First-principles data

We ran r2SCAN+U+rVV10 on In$_{2}$MnI$_{4}$ (P2$_{1}$/m, monoclinic) and found that its average partial charge on manganese by Bader partitioning is 1.14 e, its average partial charge on indium by Bader partitioning is 0.67 e and its average partial charge on iodine by Bader partitioning is -0.62 e.

When Ir$_{2}$SrSiAs (I4mm, tetragonal) is calculated with DFT-r2SCAN, the E$_{f}$ is -0.82 eV per atom.